Simulation summary

Q: What does r²SCAN give for monoclinic Cu₂SiS₃ (at 2.5 GPa)?
A: The volume per atom is 17.0 Å³/atom.

Q: What does PET-OMat-S+D3(BJ) (machine-learned potential) give for LiVRhTl [F4̄3m] (remark: without LO-TO splitting)?
A: The highest phonon wavenumber at q = 0 (without LO–TO splitting) is 414 cm⁻¹.

Task: estimate the HSE06+D3 result for C₈H₄N₂Se₂ [P2₁/c].
Answer: calculated Eg (direct) 3.722 eV and hole effective mass (harmonic mean over directions) 3.076 m0

Q: What does PBEsol+DMFT give for IrCo2Ni8 [C2/m]?
A: The maximum dynamically screened moment of a d shell in the paramagnetic state is 1.184 μB, the maximum equal-time d-shell moment is 1.728 μB and the mass enhancement m*/m is 2.334.

Task: estimate the GGA-PBEsol result for FeCo3Ge [Cmcm].
Answer: near-Fermi-level density of states (DOS, window half-width ≈ 0.2 eV) 0.711 states/eV per atom, spin polarisation in the vicinity of the Fermi level -32.90 %, Voigt–Reuss–Hill shear modulus 89.66 GPa, isotropic Young's modulus in the Voigt–Reuss–Hill (VRH) scheme 236.8 GPa, largest single-site spin moment (m_max) 2.691 μB and νH 0.320

Task: estimate the GGA-PBEsol result for MgCd₂Te₃ [Cm] (Cm order).
Answer: heat of formation -0.52 eV atom⁻¹

Task: estimate the r²SCAN result for YPd₅Te [P4/mmm].
Answer: lattice parameter a 4.181 Å, lattice constant c 7.353 Å, ρ 9.672 g/cm3 and avg. NN distance rNN 2.740 Å

Task: estimate the GGA-PBEsol result for cubic perovskite CaVO₃ (on the lattice of SrVO3).
Answer: calculated energy gap 0.00 eV

Task: estimate the LDA result for FeCo₄Zn₂Sn [P4/mmm] (remark: without LO-TO splitting).
Answer: highest phonon wavenumber at q = 0 (without LO–TO splitting) 302 cm⁻¹

Task: estimate the GGA-PBEsol result for Cs2Rb2KCuSb2 [R-3m] (+1% biaxial strain in the (10-10) plane).
Answer: energy relative to the unstrained structure 0.622 meV atom⁻¹ and average in-plane stress (tensile positive) 0.275 GPa

Q: What does r²SCAN+rVV10 give for Sn₂Te₃ [R3̄m] (+1.2% biaxial strain in the (0001) plane)?
A: The lattice parameter a is 4.283 Å, the lattice constant c is 30.36 Å, the ρ is 6.407 g/cm3, the avg. NN distance rNN is 3.006 Å, the min. Sn–1NN distance is 2.971 Å and the distance from Sn to its farthest first-shell neighbor is 3.145 Å.

Task: estimate the GGA-PBEsol result for ordered Ta₀.₁Nb₀.₉ [P4/mmm].
Answer: volume per atom 17.4 Å³/atom

Task: estimate the GFN1-xTB (tight binding) result for 4H-silicon carbide (+3% shear strain between [1-100] and [11-20]).
Answer: hole effective mass (harmonic mean over directions) 1.033 m0, energy relative to the unstrained structure 4.341 meV atom⁻¹ and tangential stress 4.104 GPa
As measured, unstrained SiC (4H, P63mc) has a hole mass of 1 m_e (300 K).

Task: estimate the r²SCAN result for Cu₇Sb [Fm3̄m].
Answer: volume per atom 12.9 Å³/atom

Task: estimate the LDA result for cubic caesium tantalate.
Answer: volume per atom 13.4 Å³/atom

Task: estimate the SCAN result for La₂Ir₃GaSi₄ [P4̄m2].
Answer: near-Fermi-level density of states (DOS, window half-width ≈ 0.2 eV) 0.601 states/eV per atom